## CeRh₂GeSi [No. 107]
DFT-r2SCAN results
volume: 18 Å³/atom